When unstrained ScN (Fm-3m) is measured, the band gap is 0.9 eV. With GLLB-SC, we obtain for ScN (P63/mmc, No. 194) (+1.5% biaxial strain in the (0001) plane, other dimensions held) a computed bandgap energy of 1.84 eV.
Calculations on GaPO4 (I-4, No. 82) with GGA-PBEsol (remark: doubtful) yield a directional harmonic mean hole mass ⟨1/mh*⟩⁻¹ of 4.529 m0.
Experimentally, Hf0.5Ti0.5O2 (orthorhombic, Pbcn) has an optical gap of 3.42 eV (film, annealed, indirect allowed transition, XPS Hf:Ti 0.38:0.62, optical absorption). With PBE0, we obtain for ordered Hf0.5Ti0.5O2 (I-4m2, No. 119) (at 10 GPa) a computed bandgap energy of 4.60 eV.
With GGA-PBEsol, we obtain for VTaTi2Si4 (Pmmm, No. 47) a formation enthalpy of -0.48 eV per atom.
With GLLB-SC, we obtain for Nb2AgNaO6 (R3, No. 146) (at 2 GPa) (remark: doubtful) a directional harmonic mean hole mass ⟨1/mh*⟩⁻¹ of 2.287 m0.
Calculations on VCa3O4 (Pm-3m, No. 221) with r²SCAN yield a Debye temperature from elastic wave velocities of 680.5 K.
With PBE+U, we obtain for NiRb2C2O6 (Fdd2, No. 43) a computed band gap on the k-point mesh, which may exceed the true gap (0 if below 0.1 eV) of 3.11 eV.
With rev-vdW-DF2, we obtain for ordered W0.5Mo0.5O3 (P21/m, No. 11) (-2.4% uniaxial strain along [010]) a cell volume per atom of 12.8 Å³/atom.
Calculations on ordered Ge0.5Si0.5O2 (Pc, No. 7) (+1.5% uniaxial strain along [010]) with GLLB-SC yield a computed bandgap energy of 7.34 eV.
Calculations on Mo2WNb (Pm, No. 6) (+1% biaxial strain in the (001) plane) with GGA-PBEsol yield a D(E) averaged from about 0.2 eV below to about 0.2 eV above EF of 0.437 states/eV per atom, a strain energy of 3.636 meV per atom and a mean in-plane stress (negative in compression) of 4.007 GPa.
With GGA-PBE, we obtain for WZrC2 (P-6m2, No. 187) a direction-averaged ρλ of 25.77 10⁻¹⁶ Ω m², an ab-plane ρ × λ of 37.73 10⁻¹⁶ Ω m², a ρ0 × λ (∥ c) of 15.77 10⁻¹⁶ Ω m², a Poisson's ratio (Hill) of 0.280, a polycrystalline longitudinal sound velocity of 6.726 km/s and a polycrystalline transverse sound velocity of 3.720 km/s.
With SevenNet-l3i5+D3(BJ) (machine-learned potential), we obtain for Ga4PN3 (P-43m, No. 215) (at 10 GPa) a cell volume per atom of 12.3 Å³/atom.